With r2SCAN+U+rVV10, we obtain for nickel bromide in R-3m (T = 300 K) a cubic-to-harmonic force ratio in percent at classical thermal displacements of 19, a Γ_4ph as a percentage of Γ_total for heat-carrying phonons of 9 and a percentage contribution of tunneling to thermal conductivity of 1.
Calculations on SO3 in P21/c with HSE06 yield an electronic contribution to the dielectric constant of 2.42, an optical refractive index of 1.55, a birefringence magnitude of 0.105, a reflectance R (hν < Eg) of 0.047 and an αel of 3.89 Å³ per formula unit.